First-principles data

| Crystal | Symmetry | Case | Functional | Remark | Result |
|---|---|---|---|---|---|
| Au$_{4}$Er | I4/m | - | BEEF-vdW | - | electronic DOS in a window of about ±0.2 eV centered on the Fermi energy 1.559 states/eV per atom; DOS spin polarization near E$_{F}$ -79.94 %; maximum local spin moment 2.537 μ_B |
| Mg$_{2}$BaS$_{3}$ | Immm | (010) surface, 10.3 Å film | HSEsol | - | theoretical bandgap 3.0 eV |
| ordered RbCuMnTe$_{0.5}$S$_{1.5}$ | C2 | - | r2SCAN | not the ground state | theoretical bandgap 1.0 eV |
| Ag3TeSe3Br | R3m | Bi substituting for Se, 1 in 12 | HSEsol | - | theoretical largest eigenvalue gap in the neighborhood of the Fermi level 1.023 eV; theoretical HOMO-LUMO gap 1.023 eV; net μ$_{spin}$ per cell 1 μ_B; maximum local spin moment 0.340 μ_B |
| RhRuCaC$_{2}$ | I$\bar{4}$m2 | - | LDA | - | electronic DOS in a window of about ±0.4 eV centered on the Fermi energy 0.351 states/eV per atom |
| MgCdTe2 | Pmn21 | (100) surface, 11.4 Å film | vdW-DF3-opt1 | doubtful: it includes the strain energy of another functional's geometry | γ$_{surf}$ 0.4 J m⁻² |
| RuLa$_{2}$Ca | C2/m | neutral hydrogen at an interstitial site, 24-atom cell | r2SCAN | - | electronic DOS in a window of about ±0.4 eV centered on the Fermi energy 0.744 states/eV per atom |
| rock-salt ZrN | Fm-3m | Pd substituting for Zr, 1 in 16 | r2SCAN | - | a 4.599 Å; ⟨d$_{NN}$⟩ (dopant site, 6-fold coordination) 2.461 Å; volume change per atom 0.818 % |
| ordered Ga$_{0.4}$Al$_{0.6}$As$_{0.8}$Sb$_{0.2}$ | Imm2 | (010) surface, 8.2 Å film | PET-MAD-S 1.6 (machine-learned potential) | - | γ$_{surf}$ 0.7 J m⁻² |
| Hf4ZrS8Te2 | - | neutral S vacancy (site 2 of 4) in a sheet, 30-atom cell | HSEsol+SOC | - | theoretical largest eigenvalue gap in the neighborhood of the Fermi level 0.529 eV; theoretical HOMO-LUMO gap 0.529 eV |
| Fe2Pd | Fd-3m | neutral Fe-on-Pd antisite, 24-atom cell, Pd-rich | PBEsol | - | formation energy 0.6 eV |
| Ir$_{6}$WNb | P$\bar{6}$m2 | neutral vacant iridium site (site 1 of 2), 24-atom cell, from the pure elements | PET-MAD-S 1.6 (machine-learned potential) | - | formation energy 2.6 eV |
| PtVTiSe$_{6}$ | Cm | - | HSE06+D3(BJ) | doubtful: the run may have ended in a false, metastable or unconverged electronic or spin state | net magnetic moment μ 0.1 Bohr magnetons per atom |
| MnTlSbI$_{6}$ | P312 | (11$\bar{2}$0) surface, 15.0 Å film | HSE06 | - | γ$_{surf}$ 0.1 J m⁻² |
| PtTaTe$_{5}$ | P2$_{1}$/m | neutral tantalum self-interstitial, 28-atom cell | r2SCAN+D3(BJ) | - | electronic DOS in a window of about ±0.4 eV centered on the Fermi energy 0.309 states/eV per atom |
| SnCuAg$_{2}$Se$_{4}$ | I$\bar{4}$2m | (100) surface, 14.2 Å film | LDA | doubtful: it includes the strain energy of another functional's geometry | γ$_{surf}$ 0.7 J m⁻² |
| Ru2PtCuAl2 | P4/mmm | Zn replacing Pt (Zn_Pt), substituted fraction x = 1/4 | r2SCAN | - | substitution energy E$_{sub}$ 1.6 eV |
| MgHgS2 | Cm | (010) surface, 5.7 Å film | PBEsol | - | average nearest-neighbor distance 2.400 Å; geometric slab thickness excluding atomic radii 4.231 Å; shortest interatomic distance 2.317 Å |
| Co$_{2}$Cr | P2$_{1}$/m | - | HSE06 | doubtful: a missing or small moment may come from starting with too little spin, or none | electronic DOS in a window of about ±0.4 eV centered on the Fermi energy 0.677 states/eV per atom |
| PtMnF$_{6}$ | R$\bar{3}$ | (10$\bar{1}$0) surface, 4.5 Å film | r2SCAN+rVV10 | not the ground state | maximum local spin moment 3.271 μ_B |
| TaNb10 | C2/m | - | r2SCAN | - | a 16.86 Å; cell parameter along the b axis 3.292 Å; unit-cell parameter c 7.417 Å; volumetric mass density 9.302 g cm⁻³; average nearest-neighbor distance 2.848 Å; lattice parameter β (conventional cell) 105.7 deg |
| stannite-type SnCdCu$_{2}$Te$_{4}$ | - | iodine substituting for tellurium, 1 in 16 | WC | doubtful: it includes the strain energy of another functional's geometry | substitution energy E$_{sub}$ -0.1 eV |
| delta-WN | P$\bar{6}$m2 | ruthenium substituting for tungsten, 1 in 18 | PBEsol | - | electronic DOS in a window of about ±0.4 eV centered on the Fermi energy 0.445 states/eV per atom |
| Sc3Ir2Cu | P4/mmm | neutral Sc-on-Ir antisite, 24-atom cell, from the pure elements | PET-OMAD-S (machine-learned potential) | - | formation energy 2.6 eV |